Simulation summary

CsInP [C2/m] by r²SCAN+rVV10 => m* of holes at 7° from the a-axis 0.41 mₑ, hole effective mass along the b axis 2.3 mₑ, hole mass 7° off the ab-plane normal 4.9 mₑ
PdSbO<sub>4</sub> [P2/c] by r²SCAN => hole effective mass along the b axis 1.0 mₑ, effective mass of holes at 6° to the c-axis 2.9 mₑ, effective hole mass along a direction tilted 6° from the normal to the b–c plane 11 mₑ
FrCuCl<sub>6</sub> [P-1] by r²SCAN+rVV10 => hole effective mass m<sub>h</sub>* at 11° from [010] 2.5 mₑ, effective mass of holes in a direction inclined at 16° to [10−1] 3.9 mₑ, effective hole mass along a direction tilted 26° from the normal to the b–c plane 26 mₑ
BaV<sub>2</sub>O<sub>6</sub> [P2<sub>1</sub>/c] by r²SCAN => c-axis hole mass m<sub>h</sub>,c 1.4 mₑ, hole effective mass along the b axis 1.6 mₑ
(H<sub>3</sub>O)C<sub>2</sub>O<sub>2</sub>Cl<sub>2</sub>F·5H<sub>2</sub>O [P-1] by r²SCAN+rVV10 => hole effective mass m<sub>h</sub>* at 7° from [010] 11 mₑ, effective mass of holes in a direction inclined at 10° to [101] 16 mₑ
PbSn<sub>2</sub>GeTe<sub>4</sub> [P2/m] by r²SCAN+rVV10 => hole effective mass along the b axis 0.051 mₑ, effective mass of holes at 10° to the c-axis 0.061 mₑ, effective hole mass along a direction tilted 10° from the normal to the b–c plane 0.067 mₑ
SrFeF<sub>5</sub> [P2<sub>1</sub>/c] by r²SCAN+U => hole effective mass along the b axis 6.4 mₑ
C6H10CoO6 [C2/c] by r²SCAN+U+rVV10 => hole mass 8° off the ab-plane normal 13 mₑ, hole effective mass along the b axis 23 mₑ, m* of holes at 8° from the a-axis 32 mₑ
TlBeScS<sub>3</sub> [Cmcm] by r²SCAN => c-axis hole mass m<sub>h</sub>,c 0.49 mₑ, hole effective mass along the b axis 0.51 mₑ, m*<sub>h</sub>,a 1.2 mₑ
Bi<sub>3</sub>O<sub>2</sub>Se<sub>3</sub> [I4/mmm] by r²SCAN+rVV10 => hole effective mass in the ab plane 0.73 mₑ
CmO(OH) [P2<sub>1</sub>/m] by r²SCAN => m*<sub>h</sub>,a 3.4 mₑ, hole effective mass along the b axis 22 mₑ, effective mass of holes along c* 23 mₑ
RbGdHgTe3 [Cmcm] by r²SCAN+rVV10 => m*<sub>h</sub>,a 0.20 mₑ, c-axis hole mass m<sub>h</sub>,c 1.3 mₑ, hole effective mass along the b axis 1.9 mₑ
Ba<sub>2</sub>SnAsP [P2<sub>1</sub>/m] by r²SCAN+rVV10 => effective mass of holes in a direction inclined at 23° to [101] 0.52 mₑ, hole effective mass along the b axis 1.2 mₑ, effective mass of holes in a direction inclined at 17° to [10−1] 1.9 mₑ
BaMn2P2 [I4/mmm] by r²SCAN => hole effective mass in the ab plane 1.6 mₑ, c-axis hole mass m<sub>h</sub>,c 0.73 mₑ
Nd2W2O9 [P21/c] by r²SCAN => effective mass of holes at 18° to the c-axis 2.2 mₑ, effective hole mass along a direction tilted 18° from the normal to the b–c plane 10 mₑ, hole effective mass along the b axis 26 mₑ
Mn<sub>3</sub>PS<sub>8</sub> [R-3m] by r²SCAN+rVV10 => hole effective mass in the ab plane 0.92 mₑ